PBEsol, Reuss's bound at 300 K predicts that C7Ge2Nb6Zr3 in R-3m, #166 has a Reuss-averaged bulk modulus at 300 K (PBEsol) of 225.4 GPa.